Sr2TiMoS6 in I4/m | LAK | magnetic moment per atom 0.2 μB/atom
Sb2TaNbSe8, ultrathin sheet | PBEsol | mean nearest-neighbour distance 2.587 angstrom | vertical height h between the lowest and highest atoms 3.145 angstrom | length of lattice vector a 7.317 angstrom | lattice constant b 13.56 angstrom | average first-shell bond length around the Se site 3.059 angstrom
Pb6W2O10Br3Cl in Amm2, +2% uniaxial strain along [001], other dimensions held | PBE | mean nearest-neighbour distance 2.281 angstrom | minimum distance from W to its nearest neighbors 1.733 angstrom | distance from tungsten to the furthest atom in its first coordination sphere 1.941 angstrom
FeSi-type AlPt | PBE (remark: doubtful) | electronic DOS in a window of about ±0.2 eV centered on the Fermi energy 0.165 states/eV per atom
IrPt in R-3m | LDA | mean atomic volume 14 A^3/atom
Ti4NbN5 in I4/m, +3% biaxial strain in the (001) plane, other dimensions held | r²SCAN | mean nearest-neighbour distance 2.141 angstrom | minimum distance from Ti to its nearest neighbors 2.141 angstrom | distance from titanium to the furthest atom in its first coordination sphere 2.258 angstrom
HfO2 in C2/m, +1.6% biaxial strain in the (100) plane | PBE (remark: doubtful) | harmonic mean of the directional hole effective masses 4.353 m_0
Ta3VO10 in Pm | LDA | harmonic mean of the directional hole effective masses 2.552 m_0
h-ScN in P63/mmc, started as wurtzite | PBEsol | energy relative to the P63/mmc phase 0.28 meV atom⁻¹
ScSb in Fm-3m, on the lattice of ScBi | PBEsol | electronic DOS in a window of about ±0.2 eV centered on the Fermi energy 0.187 states/eV per atom | ⟨v_F⟩ 6.044 10⁵ m/s
AlSb in Cm, started as Cm | LDA (remark: doubtful) | energy relative to the P1 phase -4.72 meV atom⁻¹
Mg2HgSeTe2 in I-4m2 | PBEsol | harmonic mean of the directional hole effective masses 0.227 m_0 | shear modulus (VRH average) 13.28 GPa | isotropic Young's modulus in the Voigt–Reuss–Hill (VRH) scheme 35.96 GPa | stiffness matrix element C11 65.58 GPa | stiffness matrix element C12 27.51 GPa